Nb0.8Ti0.2O2.4 glass
functional: r²SCAN+rVV10
remark: a learned potential made the glass
mean coordination of the cations: 5.628
mean bond length: 1.955 Å
formation energy per atom (E_form): -2.916 eV/atom